DFT results

- Pd3Cu2AgIn2 (R3m): PBEsol energy of formation -0.28 eV per atom
- hexagonal hafnium aluminum carbide Hf₄AlC₃ (P6₃/mmc, hexagonal), ε_biax = -0.5% in the (11-20) plane: MACE-MPA-0 (machine-learned potential) energy relative to the unstrained cell 0.976 meV/atom, mean in-plane stress, positive in tension -2.139 GPa
- orthorhombic BiSbO₂Se (Cmmm, orthorhombic), ε_biax = -0.75% in the (001) plane: PBEsol energy relative to the unstrained cell 1.243 meV/atom, mean in-plane stress, positive in tension -1.408 GPa
- Sn4Pb (P-3m1), on the lattice of In4Pb: PBEsol mean distance to the nearest neighbour 3.280 Å, mean distance from the Sn site to its 12 nearest neighbours 3.344 Å
- Rh5Fe (P4/mmm): HSE03 computed band gap 0.00 eV
- orthorhombic ordered Ga₀.₅Al₀.₅P₀.₅As₀.₅ (Pmm2, orthorhombic), ε_biax = -3% in the (001) plane: GFN1-xTB (tight binding) energy relative to the unstrained cell 13.12 meV/atom, mean in-plane stress, positive in tension -3.300 GPa
- trigonal SiP₂O₆F₂ (P-3, trigonal), ε_biax = +1.5% in the (0001) plane: HSE06+D3 (remark: doubtful) hole mass (harmonic mean over directions) 2.498 m_e
- hexagonal hafnium zirconium platinum antimonide Hf₃Zr₃PtSb₂ (P-62m, hexagonal), ε_biax = +2% in the (0001) plane: PBEsol (remark: doubtful) energy relative to the unstrained cell 12.26 meV/atom
- trigonal Fe₇SnAl₄ intermetallic (P-3m1, trigonal): PBEsol elastic constant C13 68.20 GPa, elastic constant C33 258.2 GPa, elastic constant C44 60.38 GPa, largest spin moment on one atom 2.242 μB, Poisson's ratio (Hill average) 0.286, longitudinal speed of sound in a polycrystal 5.908 km/s
- monoclinic tin rhenium telluride SnReTe₄ (C2/m, monoclinic): rVV10 (remark: without LO-TO splitting) top optical phonon 153 cm⁻¹
- orthorhombic NiAl₃ intermetallic (Pmmm, orthorhombic), ε_biax = +1.6% in the (001) plane: r2SCAN lattice constant a 2.828 Å, lattice constant b 3.685 Å, lattice constant c 5.341 Å, density 4.167 g/cm³, mean distance to the nearest neighbour 2.598 Å, shortest distance from Ni to its first shell of neighbours 2.646 Å [measured: unstrained NiAl3 (ε, Pnma): density = 3.95 g/cm³]
- tetragonal PdAgSn intermetallic (P4/nmm, tetragonal): MACE-MPA-0 (machine-learned potential) lowest optical phonon at the zone centre (negative if imaginary) 46.94 cm⁻¹
- monoclinic ordered In₀.₆₂₅Ga₀.₁₂₅Al₀.₂₅Sb (Cm, monoclinic), ε_biax = +1% in the (001) plane: PBEsol longest distance from Ga to its first shell of neighbours 3.358 Å, strain normal to the (001) plane -0.168 %
- cyclohexasulfur (S), at a pressure of 8 GPa: HSE06+D3 lattice constant a 10.05 Å, lattice constant c 3.672 Å, density 2.981 g/cm³, mean distance to the nearest neighbour 2.029 Å, shortest distance from S to its first shell of neighbours 2.029 Å, longest distance from S to its first shell of neighbours 2.029 Å [measured: S (epsilon rhombohedral (S6 rings), R-3) at ambient pressure: density = 2.14 g/cm³; S (rhombohedral S6, R-3) at ambient pressure: a = 10.818, c = 4.28 Å (hexagonal axes)]
- tetragonal vanadium cobalt iridium silicide V₂CoIrSi₂ (P-4m2, tetragonal): PBE0 computed band gap 1.81 eV
- monoclinic CdGa₄As₄Se (Cm, monoclinic): HSE06 computed smallest direct gap 1.135 eV, hole mass (harmonic mean over directions) 0.150 m_e
- tetragonal FePtAl₂ intermetallic (P4/mmm, tetragonal): SevenNet-0 (machine-learned potential) bulk modulus 188 GPa
- tetragonal strontium scandium oxide Sr₂Sc₂O₅ (P4/mmm, tetragonal), uniaxial strain ε = -2% along [100]: PBEsol mean electron mass 0.74 electron masses
- tetragonal Fe₅Mn₃ intermetallic (I4/mmm, tetragonal): MEAM (force field) elastic constant C44 108.5 GPa, Poisson's ratio (Hill average) 0.287, longitudinal speed of sound in a polycrystal 5.754 km/s, transverse speed of sound in a polycrystal 3.146 km/s, elastic Debye temperature 457.4 K
- tetragonal ordered Cd₀.₅Hg₀.₅S (P4/mmm, tetragonal): r2SCAN elastic constant C13 64.01 GPa, elastic constant C33 111.1 GPa, elastic constant C44 29.67 GPa, Poisson's ratio (Hill average) 0.349, longitudinal speed of sound in a polycrystal 3.920 km/s, transverse speed of sound in a polycrystal 1.888 km/s
- cubic double perovskite Pb₂ScNbO₆: MS2 volume 13.5 Å³ per atom
- orthorhombic Li₃BrI₂ (Imm2, orthorhombic): PBEsol shear modulus (Hill average) 5.23 GPa, Young's modulus (Hill average) 14.29 GPa, Poisson's ratio (Hill average) 0.364, longitudinal speed of sound in a polycrystal 2.702 km/s, transverse speed of sound in a polycrystal 1.247 km/s
- monoclinic lithium nickel iodide LiNiI₄ (P2/m, monoclinic): rev-vdW-DF2 density of states within about 0.2 eV of the Fermi level 0.620 states/eV per atom, spin polarisation near the Fermi level 24.97 %, largest spin moment on one atom 0.595 μB
- rhombohedral indium gallium arsenide In₆GaAs₇ (R3, rhombohedral), same cell size and shape as In₆GaP₇: r2SCAN bulk modulus 93 GPa
- rhombohedral GaBAs₂ (R3m, rhombohedral): HSE06 computed smallest direct gap 1.004 eV
- CsAgCdS2 (I-4m2): mTASK mean electron mass 0.40 electron masses
- rhombohedral La₄In₃ intermetallic (R-3, rhombohedral): PBEsol elastic constant C33 95.29 GPa, elastic constant C44 12.98 GPa, Poisson's ratio (Hill average) 0.338, longitudinal speed of sound in a polycrystal 3.195 km/s, transverse speed of sound in a polycrystal 1.581 km/s, elastic Debye temperature 170.7 K
- trigonal Ir₂AgCuAl₆ intermetallic (P3m1, trigonal): MACE-MPA-0 (machine-learned potential) (remark: without LO-TO splitting) top optical phonon 363 cm⁻¹
- orthorhombic Ga₂Al₄P₃Sb₃ (Pmm2, orthorhombic): HSE06 computed band gap 1.14 eV
- CdAuF5 (P-1), -2.25% biaxial strain in the (001) plane, other dimensions held: evGW0@r²SCAN computed band gap 6.53 eV
- monoclinic CaNaAuGeS₄ (C2, monoclinic), ε_biax = -3% in the (010) plane: GLLB-SC hole mass (harmonic mean over directions) 0.980 m_e
- LaRuPbSi (P21/m): r2SCAN density of states within about 0.2 eV of the Fermi level 0.388 states/eV per atom